Simulation summary

At the DFT (r2SCAN) level, the tetragonal Ti₄Nb₃(101) surface (I4/mmm) (9.7 Å film) shows a WF of 3.56 eV.

According to TASK, the (0001) surface of Fe2Co2Al (R-3m) (4.1 Å film) has a WF of 3.57 eV.

According to HISS, the orthorhombic CaPtAl₄(110) surface (Cmcm) (8.1 Å film) (remark: doubtful: the cells may differ in a second way, such as a distortion that only some of them made, so their differences needn't come from the stated change) has a WF of 3.79 eV.

According to DFT (PBEsol), the trigonal La₃In₂Ge(101̄0) surface (P3̄m1) (9.3 Å film) has a WF of 3.13 eV.

At the HISS level, the hexagonal HfN(101̄0) surface (P6₃/mmc) (13.5 Å film) shows a WF of 3.95 eV. Experiment gives HfN (Fm-3m) a work function of 3.7 eV.

According to r2SCAN+D3(BJ), the monoclinic K₂IrO₄(001) surface (C2/m) (11.6 Å film) has a WF of 3.17 eV.

At the DFT (r2SCAN) level, the tetragonal Fe₄Pt₄Ni(100) surface (I4/mmm) (4.0 Å film) shows a WF of 4.52 eV.

According to DFT (PBEsol), the (10-10) surface of Y3As2Bi (P-3m1) (14.3 Å film) has a WF of 3.97 eV.